- diffusion of the Co self-interstitial along the coincidence interface of B20 CoSi(001) with TiN(001), lattices matched 4:9 by surface cells, in-plane rotation 0°, TiN lattice strained to fit by -2.4% and -2.4%: r2SCAN meta-GGA (remark: this method missed its lab check; an idealized interface; the host has moments that may be an artifact; not relaxed in its magnetic state; the interface was relaxed in a higher electronic state) segregation energy from the same defect in bulk CoSi (negative if bound) -4.37 eV